Calculated properties

- wurtzite GaN (space group P63mc), Al on Ga's site next to Mn on Ga's site, charge 0, spin 2, about Cs symmetry, nucleus: Mn with 4 N at 1.95 to 2.02 Å, part of the defect and with the most spin: r2SCAN on HSE06 geometries (remark: not checked against measurements) quadrupole coupling eQVzz/h of ⁵⁵Mn -43.6 MHz